Relaxed structures from a DFT study of a Si vacancy near the interface of HfO2/SiO2 on Si(110)

They can include metastable forms and reference structures, such as a clean host or a free molecule. Learned potentials proposed many of the starting structures, and made any amorphous part.

A periodic cell (H4Hf34O130Si121, charge -4), relaxed in r2SCAN:
289
Lattice="10.8885 0 0 0 11.549 0 -0.6497 0.8591 35.8661" pbc="T T T"
Si 2.399 5.859 0.206
Si 8.021 6.004 0.325
Si 1.18 7.919 0.349
Si 6.71 7.98 0.31
Si 2.55 9.873 0.277
Si 6.761 3.972 0.4
Si 7.901 10.048 0.366
Si 6.491 0.392 0.544
Si 2.586 2.139 0.5
Si 1.232 0.228 0.616
Si 8.102 2.056 0.564
Si 1.104 3.946 0.569
Si 3.92 5.951 2.127
Si 5.301 7.896 2.23
Si 5.354 4.054 2.321
Si 9.333 5.971 2.316
Si 10.73 7.907 2.317
Si 3.879 9.794 2.262
Si 9.328 9.848 2.295
Si 5.179 0.201 2.424
Si 3.916 2.17 2.42
Si 10.774 0.159 2.521
Si 9.433 2.085 2.468
Si 10.696 4.043 2.483
Si 2.583 5.952 4.16
Si 6.612 7.866 4.208
Si 2.557 9.772 4.247
Si 7.99 9.782 4.236
Si 6.632 0.157 4.276
Si 2.529 2.122 4.321
Si 7.986 2.084 4.315
Si 6.654 4.034 4.283
Si 7.996 5.963 4.251
Si 1.186 7.862 4.252
Si 1.228 0.157 4.41
Si 1.195 4.056 4.357
Si 3.908 5.921 6.147
Si 5.267 7.843 6.143
Si 3.909 2.075 6.222
Si 5.279 3.994 6.198
Si 9.336 5.933 6.191
Si 10.723 7.841 6.191
Si 3.914 9.768 6.188
Si 9.343 9.766 6.18
Si 5.271 11.696 6.192
Si 9.353 2.067 6.253
Si 10.707 4.01 6.272
Si 10.721 11.684 6.311
Si 2.54 2.035 8.144
Si 6.618 3.951 8.141
Si 2.561 5.895 8.116
Si 7.955 5.902 8.097
Si 1.216 7.839 8.102
Si 6.595 7.831 8.078
Si 7.969 9.747 8.095
Si 2.556 9.771 8.133
Si 6.614 11.687 8.122
Si 8.017 2.038 8.2
Si 1.2 3.971 8.19
Si 1.166 11.669 8.264
Si 9.425 5.894 9.93
Si -0.158 7.838 10.001
Si 5.223 7.831 9.999
Si 9.376 9.779 9.976
Si 5.23 11.69 10.034
Si 3.796 2.029 10.131
Si 9.435 1.979 10.111
Si 5.246 3.924 10.071
Si -0.165 3.961 10.119
Si 3.904 5.862 10.084
Si 3.864 9.77 10.112
Si -0.092 11.61 10.285
Si 6.773 7.822 11.75
Si 6.851 3.93 11.816
Si 8.088 5.904 11.808
Si 1.234 7.745 11.908
Si 8.06 9.807 11.912
Si 6.666 11.736 11.883
Si 2.235 1.951 11.991
Si 2.545 5.831 12.044
Si 8.139 2.006 12.066
Si 2.465 9.736 12.065
Si 1.025 3.949 12.177
Si 0.957 11.474 12.645
Si 5.106 0.34 13.623
Si 3.811 2.284 13.624
Si 5.392 4.01 13.556
Si 9.701 9.937 13.644
Si 5.51 7.927 13.655
Si 4.144 9.763 13.718
Si 4.128 5.946 13.829
Si 9.285 5.921 13.809
Si -0.161 7.793 13.759
Si 10.376 3.835 14.11
Si 9.238 1.605 14.194
O 1.474 0.394 14.276
H 5.792 0.561 14.897
H 8.265 6.119 14.883
O 6.565 8.329 14.86
O 8.871 9.643 15.117
O 3.305 2.738 15.178
O 5.667 3.879 15.232
O 0.759 7.762 15.179
O 3.572 5.441 15.343
O 3.932 9.417 15.347
O 8.077 1.548 15.434
O 0.254 4.147 15.603
Si 7.449 9.281 15.815
Si 1.377 11.624 15.835
Si 4.147 3.979 15.878
O 0.513 10.259 15.998
O 6.838 10.748 16.167
Si 0.851 8.746 16.44
Si 7.563 0.587 16.625
O 2.805 11.358 16.587
O 0.7 1.189 16.778
Si 3.435 9.882 16.785
Si -0.058 4.425 17.14
O 7.414 8.46 17.221
O 2.296 8.777 17.18
O 9.493 5.331 17.368
O 6.464 1.37 17.547
O 4.098 3.875 17.476
O -0.213 8.337 17.579
O 8.796 11.702 17.608
O 1.151 5.199 17.913
O 10.52 3.087 18.001
O 4.495 9.91 18.018
Si 0.603 1.827 18.238
O 7.106 5.865 18.556
Si 8.691 5.713 18.689
O 2.009 2.255 18.963
Hf 6.911 7.915 19.014
Si 6.493 1.769 19.114
O 9.035 7.289 19.144
Si 10.489 8.059 19.135
O 7.307 3.13 19.344
Hf 3.71 3.633 19.389
Hf 9.152 11.14 19.435
O 0.012 0.877 19.462
Si 1.327 5.579 19.498
O 4.82 7.878 19.553
Si 4.224 9.442 19.561
O 7.737 9.599 19.747
O 5.006 2.005 19.757
O 2.9 5.582 19.811
O 0.69 7.06 19.763
O 7.294 0.585 19.937
O 10.38 9.435 19.982
O 2.724 9.734 20.04
O 8.996 4.95 20.085
O 0.601 4.48 20.431
O 5.058 4.779 20.485
Hf 7.01 4.504 20.733
O 5.212 10.082 20.668
Hf 1.658 1.426 20.992
O 6.736 6.698 20.953
O 2.998 2.922 21.175
Hf 4.509 6.631 21.323
Hf 6.918 10.708 21.491
O 9.059 11.29 21.489
O 3.196 11.958 21.648
Hf 10.134 4.699 21.895
O 3.094 7.959 21.943
O 0.731 11.175 21.949
Hf 2.505 9.983 22.045
O 6.387 3.07 22.09
O 9.597 7.375 22.051
Hf 4.565 2.053 22.183
Hf 10.007 9.41 22.174
O 8.104 5.005 22.543
O 7.851 9.166 22.488
O 5.819 11.959 22.542
O 9.498 2.867 22.617
Hf 7.751 7.112 22.738
O 1.065 2.095 22.808
O 3.42 5.626 22.757
O 0.96 8.777 22.898
O 0.565 5.539 23.004
O 5.624 7.437 23.04
Hf 10.188 0.865 23.189
Hf 1.82 7.002 23.406
Hf 7.629 2.904 23.708
O 3.788 10.024 23.693
O 3.679 3.068 23.797
O 8.308 1.002 23.94
O 9.792 10.475 23.851
O 5.954 4.788 24.438
Hf 4.905 11.716 24.45
Hf 3.994 4.935 24.533
Hf 4.948 8.547 24.557
O 6.341 10.121 24.551
O 6.033 1.93 24.707
Hf 1.902 2.358 24.717
O 8.335 6.792 24.728
O 3.342 7.178 24.806
O 0.181 1.16 25.004
O 3.094 0.827 25.274
O 2.027 4.362 25.3
Hf 8.282 10.611 25.347
O 0.666 6.874 25.356
O 7.934 3.562 25.614
Hf 7.144 5.493 25.968
O 5.867 7.145 25.987
O 9.732 9.299 26.021
Hf 9.78 7.413 26.092
O 4.502 9.303 26.546
O 8.861 12.071 26.497
O 5.253 11.897 26.59
Hf 6.385 2.385 26.669
O 3.86 5.493 26.665
Hf 1.711 5.738 26.795
O 1.568 2.106 26.887
O 7.363 9.889 27.028
Hf -0.128 12.115 27.035
O 4.358 2.632 27.182
O 8.566 6.204 27.315
Hf 3.235 0.85 27.372
O 6.198 4.331 27.358
Hf 4.444 7.416 27.418
O 1.718 10.882 27.373
O 0.109 4.717 27.567
O 2.432 7.63 27.592
Hf 5.712 10.279 27.84
O -0.136 7.458 27.979
Hf 1.098 9.094 28.25
Hf 4.38 4.256 28.398
O 6.815 1.74 28.473
O -0.45 1.797 28.492
O 2.434 4.614 28.484
O 10.371 10.497 28.492
Hf 1.017 3.089 28.685
O 5.332 8.584 28.911
Hf 9.747 5.737 28.953
O 4.899 6.134 29.002
O 4.285 11.497 28.989
O 2.599 1.879 29.274
O 8.03 11.38 29.626
O 8.22 4.703 29.727
Si 9.481 10.703 29.835
Si 7.294 1.245 29.919
O 0.162 4.394 30.124
O 1.694 9.011 30.076
O 4.653 3.356 30.308
O 9.141 9.252 30.366
Hf 4.081 1.189 30.563
O 8.322 2.265 30.618
O 9.725 6.815 30.629
Hf 5.334 7.29 30.6
O 6.016 0.991 30.871
O -0.503 11.53 30.885
O 7.197 7.583 31.047
Si 8.146 3.814 31.066
Si 8.759 7.952 31.216
O 3.96 8.454 31.356
Si 2.365 8.536 31.487
O 0.394 2.365 31.635
Si 0.028 3.951 31.692
Si 5.16 4.105 31.709
O 4.804 5.657 31.682
O 6.761 3.963 31.878
O 1.778 7.086 31.913
Si -0.242 0.948 32.137
O 9.366 4.149 32.106
O 3.286 11.816 32.115
O 1.095 4.697 32.648
O 1.972 9.561 32.661
O 4.41 3.17 32.828
O 8.975 8.358 32.77
O 9.275 1.162 32.959
Si 2.273 11.075 33.143
O 0.857 11.844 33.107
Si 1.277 6.231 33.183
O -0.201 6.645 33.656
Si 9.568 7.702 34.105
Si 8.96 1.17 34.542
Si 4.357 3.092 34.465
O 2.26 6.433 34.473
O 2.739 10.979 34.703
O 2.813 3.083 34.948
O 8.414 6.907 34.904
O 8.162 11.348 34.903
O 5.048 1.719 34.999
O 8.153 2.517 34.957
O 5.119 4.437 34.978
H 5.158 8.803 34.982
O -0.626 8.851 35.008
O -0.514 1.237 35.277
H -0.487 4.634 35.289

A periodic cell (H4Hf34O130Si121, charge -4), relaxed in r2SCAN:
289
Lattice="10.8885 0 0 0 11.549 0 -0.6497 0.8591 35.8661" pbc="T T T"
Si 2.42 5.855 0.185
Si 8.032 6.002 0.293
Si 1.201 7.913 0.334
Si 6.73 7.98 0.279
Si 2.557 9.872 0.262
Si 6.774 3.968 0.371
Si 7.925 10.042 0.354
Si 6.514 0.383 0.529
Si 2.603 2.134 0.491
Si 1.126 3.942 0.544
Si 1.244 0.231 0.584
Si 8.114 2.057 0.55
Si 3.947 5.957 2.094
Si 5.33 7.902 2.198
Si 3.905 9.796 2.231
Si 5.382 4.063 2.301
Si 9.356 5.973 2.28
Si 10.756 7.906 2.298
Si 9.352 9.845 2.276
Si 5.205 0.201 2.407
Si 9.454 2.094 2.443
Si 3.95 2.176 2.394
Si 10.789 0.164 2.476
Si 10.721 4.049 2.454
Si 2.622 5.97 4.126
Si 6.673 0.172 4.247
Si 8.035 5.98 4.22
Si 1.225 7.875 4.22
Si 6.652 7.88 4.168
Si 2.595 9.783 4.213
Si 8.028 9.794 4.221
Si 1.275 0.174 4.333
Si 2.57 2.144 4.291
Si 8.017 2.103 4.292
Si 1.235 4.076 4.316
Si 6.692 4.055 4.258
Si 3.955 5.952 6.109
Si 5.322 7.87 6.106
Si 3.97 9.791 6.14
Si 5.318 0.177 6.159
Si 10.768 0.172 6.207
Si 3.965 2.113 6.184
Si 9.403 2.105 6.214
Si 5.33 4.032 6.183
Si 10.76 4.045 6.232
Si 9.389 5.966 6.151
Si -0.104 7.865 6.166
Si 9.402 9.793 6.151
Si 6.659 7.88 8.034
Si 2.615 2.096 8.111
Si 1.247 4.012 8.149
Si 6.686 4.009 8.123
Si 2.635 5.912 8.087
Si 8.021 5.955 8.061
Si 1.28 7.863 8.077
Si 2.622 9.793 8.08
Si 8.028 9.794 8.07
Si 1.265 11.707 8.095
Si 6.673 11.732 8.076
Si 8.058 2.092 8.158
Si 9.463 5.945 9.91
Si 5.266 7.872 9.932
Si 4.018 5.885 10.036
Si -0.108 7.89 9.97
Si 9.404 9.806 9.98
Si -0.067 11.683 10
Si 5.297 11.737 9.982
Si 9.48 2.045 10.06
Si 3.909 2.104 10.086
Si 5.418 3.937 10.121
Si -0.109 4.023 10.081
Si 3.922 9.824 10.063
Si 6.734 7.776 11.73
Si 8.124 5.898 11.795
Si 6.738 11.737 11.822
Si 2.33 2.116 11.898
Si 2.584 5.938 11.918
Si 1.303 7.906 11.855
Si 8.017 9.741 11.897
Si 7.046 3.825 11.952
Si 2.473 9.939 11.978
Si 1.09 4.109 12.124
Si 0.933 11.757 12.099
Si 8.41 1.826 12.16
Si 5.207 0.392 13.58
Si 3.863 2.299 13.601
Si 5.444 4.029 13.571
Si 5.37 7.912 13.592
Si 4.084 5.932 13.729
Si 9.392 6.032 13.724
Si -0.113 7.914 13.69
Si 4.138 9.873 13.666
Si 9.388 9.839 13.848
Si 9.641 0.701 14.108
Si 10.482 3.96 14.066
H 5.936 0.639 14.831
H 8.402 6.225 14.829
O 6.286 8.153 14.932
O 0.158 1.001 15.05
O 3.302 2.741 15.135
O 0.768 7.748 15.125
O 3.495 5.446 15.232
O 8.655 9.194 15.223
O 8.445 0.978 15.29
O 5.623 3.941 15.26
O 3.937 9.593 15.302
O 0.376 4.356 15.565
Si 4.075 4.02 15.845
Si 7.193 9.061 15.89
O 0.263 10.139 15.949
Si 0.873 11.617 16.14
O 6.737 10.602 16.156
O 2.497 11.456 16.233
Si 0.789 8.686 16.416
Si 7.678 11.876 16.555
Si 3.281 10.08 16.665
Si 0.012 4.447 17.105
O 2.239 8.903 17.09
O 7.124 8.318 17.314
O 6.744 1.375 17.391
O 3.959 3.946 17.441
O 9.515 5.264 17.412
O -0.141 8.174 17.619
O 8.794 11.353 17.62
O 0.528 0.497 17.663
O -0.239 2.981 17.762
O 1.16 5.179 18.001
O 4.258 10.173 17.965
Si 0.524 1.829 18.551
O 7.117 5.819 18.649
Si 8.709 5.7 18.712
Si 6.605 1.768 18.966
O 1.996 2.234 19.108
O 9.028 7.285 19.151
Hf 6.875 7.899 19.167
Si 10.5 8.017 19.186
O 7.384 3.13 19.308
O 5.063 2.004 19.442
Hf 3.765 3.558 19.372
O 4.755 7.996 19.531
Si 4.167 9.577 19.492
Hf 9.229 11.149 19.487
Si 1.321 5.531 19.588
O 7.792 9.578 19.792
O 7.355 0.599 19.87
O -0.203 1.242 19.908
O 2.893 5.594 19.901
O 0.64 6.991 19.881
O 10.425 9.425 19.999
O 9.034 4.952 20.119
O 2.7 9.826 20.103
O 5.064 4.763 20.418
O 0.625 4.378 20.488
O 5.239 10.234 20.501
Hf 7.007 4.493 20.696
O 6.644 6.692 20.983
Hf 1.688 1.513 21.17
O 3.151 2.896 21.235
Hf 4.388 6.603 21.273
Hf 6.908 10.733 21.451
O 9.017 11.257 21.545
Hf 10.108 4.645 21.92
O 3.026 7.957 21.943
O 3.189 11.978 21.875
O 0.716 11.224 22.035
O 6.389 3.044 22.052
O 9.514 7.404 22.076
Hf 2.449 9.996 22.098
Hf 9.929 9.398 22.213
Hf 4.603 2.03 22.404
O 8.075 5.002 22.537
O 7.749 9.164 22.5
O 5.806 11.894 22.601
O 9.455 2.844 22.668
O 3.38 5.619 22.767
Hf 7.673 7.104 22.766
O 1.028 2.199 22.911
O 0.899 8.783 22.929
O 0.507 5.562 23.004
O 5.563 7.431 23.066
Hf 10.149 0.862 23.23
Hf 1.77 7.011 23.419
Hf 7.588 2.887 23.71
O 3.747 9.975 23.742
O 3.623 3.084 23.905
O 9.737 10.458 23.888
O 8.27 0.994 23.989
O 5.904 4.802 24.446
Hf 4.851 11.642 24.513
Hf 3.947 4.978 24.571
Hf 4.928 8.516 24.593
O 6.316 10.084 24.627
O 5.942 1.943 24.659
O 8.284 6.804 24.746
Hf 1.866 2.377 24.814
O 3.295 7.165 24.82
O 0.151 1.139 25.044
O 3.058 0.803 25.321
O 1.969 4.386 25.35
O 0.626 6.874 25.369
Hf 8.247 10.592 25.387
O 7.878 3.553 25.619
Hf 7.108 5.482 25.979
O 5.822 7.128 26.025
Hf 9.743 7.413 26.1
O 9.728 9.3 26.063
O 8.82 12.058 26.537
O 4.477 9.304 26.607
O 5.268 11.899 26.619
Hf 6.322 2.381 26.651
O 3.808 5.507 26.705
Hf 1.655 5.755 26.844
O 1.534 2.093 26.935
O 7.357 9.844 27.075
Hf -0.168 12.096 27.065
O 4.303 2.625 27.186
O 6.138 4.332 27.348
O 8.534 6.196 27.323
Hf 3.209 0.833 27.411
O 1.687 10.875 27.411
Hf 4.42 7.415 27.471
O 0.067 4.686 27.595
O 2.412 7.64 27.624
Hf 5.712 10.261 27.883
O -0.135 7.411 27.972
Hf 1.065 9.086 28.263
Hf 4.337 4.25 28.408
O -0.479 1.776 28.528
O 6.779 1.826 28.479
O 2.391 4.606 28.517
O 10.325 10.464 28.506
Hf 0.98 3.077 28.729
Hf 9.714 5.731 28.961
O 4.866 6.118 29.044
O 5.344 8.566 28.958
O 4.278 11.494 29.011
O 2.578 1.867 29.301
O 7.986 11.424 29.564
O 8.184 4.724 29.759
Si 9.404 10.694 29.821
Si 7.269 1.286 29.903
O 0.125 4.405 30.144
O 1.658 9.007 30.089
O 4.632 3.358 30.314
O 8.967 9.265 30.343
Hf 4.07 1.191 30.582
O 8.307 2.28 30.623
O 9.709 6.854 30.609
Hf 5.31 7.266 30.644
O 6.008 1.009 30.872
O 10.321 11.492 30.884
Si 8.122 3.822 31.089
O 7.167 7.517 31.14
Si 8.717 7.953 31.224
O 3.934 8.449 31.367
Si 2.339 8.519 31.49
O 0.363 2.35 31.598
Si 0.002 3.939 31.703
Si 5.136 4.095 31.718
O 4.758 5.64 31.723
O 6.737 3.963 31.899
O 1.768 7.056 31.892
Si -0.269 0.93 32.11
O 9.346 4.146 32.131
O 3.279 11.78 32.107
O 1.083 4.669 32.657
O 1.941 9.532 32.674
O 4.396 3.128 32.818
O 9.009 8.389 32.756
O 9.259 1.165 32.941
Si 2.253 11.053 33.129
O 0.842 11.83 33.067
Si 1.277 6.21 33.172
O -0.195 6.639 33.645
Si 9.583 7.708 34.087
Si 8.975 1.176 34.528
Si 4.364 3.067 34.455
O 2.272 6.422 34.45
O 2.731 10.978 34.684
O 8.166 2.518 34.946
O 2.821 3.062 34.935
O 8.418 6.91 34.868
H 5.179 8.808 34.949
O 8.198 11.347 34.903
O 5.062 1.698 34.987
O 5.126 4.416 34.957
O -0.611 8.845 35.002
O -0.481 1.262 35.228
H -0.461 4.624 35.263

A periodic cell (H4Hf34O130Si121, charge -3, net moment 1 μB), relaxed in r2SCAN:
289
Lattice="10.8885 0 0 0 11.549 0 -0.6497 0.8591 35.8661" pbc="T T T"
Si 2.425 5.85 0.174
Si 8.042 5.996 0.288
Si 1.2 7.907 0.326
Si 6.737 7.974 0.272
Si 2.561 9.868 0.253
Si 6.777 3.961 0.369
Si 7.933 10.038 0.35
Si 6.517 0.376 0.526
Si 2.612 2.129 0.488
Si 8.12 2.051 0.546
Si 1.133 3.935 0.539
Si 1.246 0.227 0.576
Si 3.952 5.953 2.088
Si 5.331 7.901 2.192
Si 3.908 9.793 2.226
Si 5.382 4.059 2.3
Si 9.364 5.968 2.278
Si 10.756 7.904 2.295
Si 9.359 9.843 2.277
Si 5.21 0.196 2.406
Si 9.459 2.09 2.44
Si 3.957 2.17 2.393
Si 10.726 4.044 2.449
Si 10.792 0.163 2.473
Si 2.628 5.969 4.13
Si 8.041 5.979 4.222
Si 1.223 7.874 4.223
Si 6.649 7.878 4.169
Si 2.6 9.781 4.213
Si 8.033 9.791 4.223
Si 1.276 0.173 4.333
Si 6.673 0.169 4.251
Si 2.578 2.144 4.293
Si 8.021 2.102 4.291
Si 1.236 4.074 4.314
Si 6.691 4.054 4.26
Si 3.957 5.953 6.114
Si 5.323 7.871 6.11
Si 3.973 9.79 6.142
Si 5.319 0.179 6.162
Si 10.77 0.175 6.207
Si 3.968 2.115 6.188
Si 9.405 2.106 6.215
Si 5.331 4.036 6.186
Si 10.761 4.048 6.232
Si 9.391 5.966 6.155
Si -0.103 7.868 6.17
Si 9.406 9.794 6.154
Si 6.66 7.882 8.039
Si 2.616 2.102 8.114
Si 6.686 4.012 8.129
Si 2.637 5.916 8.094
Si 8.024 5.959 8.066
Si 1.28 7.866 8.083
Si 2.624 9.797 8.083
Si 8.031 9.799 8.074
Si 1.264 11.71 8.097
Si 6.673 11.735 8.08
Si 8.061 2.096 8.163
Si 1.246 4.016 8.152
Si 9.463 5.951 9.916
Si 5.268 7.875 9.937
Si 4.018 5.889 10.046
Si -0.108 7.895 9.976
Si 9.405 9.811 9.985
Si -0.064 11.686 10.005
Si 5.296 11.743 9.985
Si 9.482 2.047 10.07
Si 3.907 2.108 10.09
Si 5.417 3.94 10.126
Si -0.112 4.027 10.086
Si 3.926 9.827 10.064
Si 6.729 7.785 11.74
Si 8.12 5.907 11.799
Si 6.737 11.744 11.824
Si 2.323 2.115 11.9
Si 2.58 5.94 11.927
Si 1.302 7.911 11.86
Si 8.016 9.75 11.899
Si 7.047 3.833 11.954
Si 2.477 9.941 11.974
Si 1.086 4.111 12.127
Si 0.937 11.749 12.103
Si 8.408 1.834 12.17
Si 5.203 0.396 13.579
Si 3.86 2.301 13.597
Si 5.443 4.031 13.57
Si 5.36 7.916 13.602
Si 4.082 5.932 13.736
Si 9.388 6.047 13.727
Si -0.118 7.93 13.694
Si 4.132 9.879 13.673
Si 9.379 9.856 13.855
Si 9.594 0.721 14.147
Si 10.472 3.972 14.065
H 5.93 0.654 14.828
H 8.395 6.237 14.831
O 6.271 8.151 14.945
O 0.122 1.015 15.066
O 3.301 2.741 15.131
O 0.766 7.759 15.124
O 3.498 5.442 15.238
O 8.637 9.207 15.22
O 8.4 1.001 15.318
O 5.626 3.935 15.256
O 3.914 9.613 15.306
O 0.366 4.36 15.561
Si 4.08 4.014 15.845
Si 7.179 9.067 15.896
O 0.246 10.145 15.944
Si 0.847 11.626 16.148
O 6.708 10.604 16.158
O 2.471 11.474 16.245
Si 0.778 8.696 16.418
Si 7.631 11.882 16.578
Si 3.263 10.099 16.673
Si 0.003 4.452 17.102
O 2.223 8.92 17.097
O 7.124 8.327 17.32
O 6.683 1.363 17.422
O 3.972 3.929 17.441
O 9.509 5.272 17.409
O -0.157 8.181 17.614
O 8.756 11.361 17.632
O 0.49 0.492 17.674
O -0.251 2.985 17.755
O 1.156 5.179 17.994
O 4.244 10.188 17.97
Si 0.507 1.835 18.55
Si 8.7 5.705 18.71
O 7.108 5.823 18.651
Si 6.577 1.767 18.998
O 1.982 2.232 19.101
O 9.02 7.289 19.154
Hf 6.869 7.904 19.171
Si 10.49 8.023 19.182
O 7.361 3.133 19.308
Hf 3.743 3.577 19.37
O 5.047 2.008 19.522
O 4.749 8.004 19.533
Si 4.16 9.585 19.496
Hf 9.225 11.155 19.49
Si 1.312 5.538 19.581
O 7.783 9.582 19.805
O 7.347 0.605 19.891
O -0.22 1.256 19.913
O 2.885 5.595 19.893
O 0.635 6.998 19.873
O 10.417 9.431 19.996
O 9.023 4.953 20.115
O 2.694 9.828 20.11
O 5.052 4.768 20.423
O 0.614 4.385 20.479
O 5.233 10.24 20.508
Hf 6.998 4.502 20.693
O 6.639 6.696 20.985
Hf 1.666 1.514 21.165
O 3.121 2.915 21.227
Hf 4.39 6.612 21.277
Hf 6.907 10.731 21.456
O 9.014 11.256 21.547
Hf 10.102 4.655 21.916
O 3.183 11.99 21.853
O 3.03 7.965 21.954
O 0.715 11.23 22.029
O 6.375 3.047 22.058
O 9.51 7.404 22.072
Hf 2.449 10.001 22.104
Hf 9.929 9.399 22.214
Hf 4.59 2.04 22.337
O 8.066 5.001 22.535
O 7.748 9.168 22.518
O 5.795 11.905 22.598
O 9.45 2.855 22.666
O 3.382 5.619 22.764
Hf 7.672 7.106 22.771
O 1.019 2.208 22.904
O 0.899 8.785 22.929
O 0.507 5.565 22.997
O 5.561 7.43 23.067
Hf 10.141 0.869 23.23
Hf 1.768 7.01 23.421
Hf 7.591 2.91 23.711
O 3.758 9.996 23.741
O 3.636 3.064 23.877
O 9.738 10.465 23.888
O 8.266 1.007 23.981
O 5.915 4.79 24.445
Hf 4.894 11.663 24.513
Hf 3.955 4.963 24.559
Hf 4.912 8.514 24.587
O 6.302 10.096 24.635
O 5.961 1.941 24.678
O 8.29 6.797 24.745
Hf 1.869 2.374 24.803
O 3.298 7.162 24.82
O 0.157 1.14 25.038
O 3.079 0.81 25.299
O 1.985 4.378 25.336
O 0.633 6.868 25.366
Hf 8.253 10.586 25.392
O 7.889 3.552 25.623
Hf 7.111 5.485 25.984
O 5.827 7.127 26.016
Hf 9.75 7.406 26.102
O 9.731 9.293 26.055
O 8.828 12.053 26.532
O 4.478 9.298 26.602
O 5.276 11.891 26.615
Hf 6.346 2.382 26.665
O 3.821 5.497 26.693
Hf 1.668 5.749 26.836
O 1.548 2.089 26.922
O 7.363 9.836 27.073
Hf -0.157 12.092 27.059
O 4.322 2.619 27.183
O 8.54 6.191 27.325
Hf 3.219 0.83 27.398
O 6.154 4.329 27.358
O 1.696 10.873 27.4
Hf 4.426 7.407 27.464
O 0.078 4.684 27.586
O 2.418 7.63 27.618
Hf 5.715 10.252 27.88
O -0.13 7.411 27.972
Hf 1.075 9.082 28.258
Hf 4.344 4.242 28.406
O -0.468 1.773 28.518
O 6.788 1.805 28.486
O 2.401 4.604 28.508
O 10.336 10.462 28.497
Hf 0.991 3.073 28.718
Hf 9.724 5.722 28.959
O 4.869 6.112 29.039
O 5.348 8.559 28.951
O 4.283 11.487 29.002
O 2.589 1.864 29.288
O 7.993 11.403 29.574
O 8.198 4.706 29.753
Si 9.419 10.684 29.817
Si 7.276 1.267 29.912
O 0.138 4.391 30.139
O 1.671 9.004 30.084
O 4.64 3.348 30.311
O 9.006 9.248 30.338
Hf 4.075 1.181 30.573
O 8.316 2.263 30.627
O 9.72 6.833 30.616
Hf 5.319 7.26 30.637
O 6.011 0.995 30.876
O -0.555 11.49 30.877
Si 8.133 3.809 31.084
O 7.178 7.516 31.123
Si 8.73 7.941 31.216
O 3.946 8.443 31.366
Si 2.351 8.513 31.483
O 0.377 2.34 31.606
Si 0.013 3.929 31.699
Si 5.148 4.088 31.712
O 4.771 5.633 31.719
O 6.748 3.952 31.896
O 1.778 7.051 31.887
Si -0.261 0.921 32.107
O 9.356 4.134 32.128
O 3.277 11.78 32.102
O 1.091 4.663 32.654
O 1.952 9.522 32.673
O 4.406 3.125 32.817
O 9.009 8.377 32.753
O 9.264 1.154 32.937
Si 2.256 11.045 33.121
O 0.84 11.813 33.073
Si 1.286 6.203 33.163
O -0.183 6.635 33.649
Si 9.588 7.699 34.08
Si 4.371 3.062 34.449
O 2.28 6.413 34.447
Si 8.979 1.172 34.52
O 2.735 10.971 34.68
O 8.163 2.51 34.942
O 2.829 3.057 34.935
O 8.427 6.897 34.867
H 5.194 8.804 34.937
O 8.207 11.341 34.904
O 5.069 1.694 34.987
O 5.132 4.41 34.959
O -0.613 8.839 35
O -0.479 1.269 35.227
H -0.45 4.616 35.256
